DFT results

compound	symmetry	functional	r2SCAN mean plasma frequency ω_p [eV]
Sc2Ti	P6/mmm	r2SCAN, from the Fermi surface	3.86